DFT results

compound, space group, system, lab value, method, remark, result
monoclinic RbFeTe2, C2/c, -, -, PET-OMat-S (machine-learned potential), -, arithmetic mean of the Voigt and Reuss shear moduli 5.31 GPa; Young's modulus (Voigt–Reuss–Hill average) 13.93 GPa; ν_H 0.313; v_L (polycrystal) 2.055 km s⁻¹; transverse sound velocity v_t of the polycrystalline aggregate 1.073 km s⁻¹; elastic-constant Debye temperature T_D 108.5 K
tetragonal NiFe, P4/mmm, -, -, MEAM (force field), -, atomic volume 11.4 Å³/atom
Zr2NbN3, Immm, on the lattice of Ti2NbN3, -, DFT-PBE, -, density of states within about 0.2 eV of the Fermi energy 0.313 states/eV per atom
hexagonal Ni4MgGe, P-6m2, -, -, DFT-r2SCAN, -, atomic volume 11.8 Å³/atom
monoclinic ordered In0.5Ga0.5AlO3, Cm, -3% biaxial strain in the (010) plane, -, DFT-PBEsol, -, a 12.07 Å; b-axis lattice constant 3.148 Å; c-axis length 5.663 Å; calculated density 5.292 g/cm3; mean nearest-neighbor separation 1.809 Å; smallest first-neighbour distance of gallium 1.944 Å
tetragonal WRe2O9, P4/mmm, -, -, DFT-PBEsol, -, formation enthalpy -1.84 eV per atom
tetragonal Nb2CN, P4/mmm, -, -, optB86b-vdW, doubtful: it includes the strain energy of another functional's geometry, energy relative to the ordered R-3m structure 34.11 meV per atom
cubic LiH, Fm-3m, -2% uniaxial strain along [111], "unstrained LiH (Fm-3m): static permittivity = 13.2 (298 K, lithium-6 isotope)", DFT-PBE, -, low-frequency dielectric constant 14.4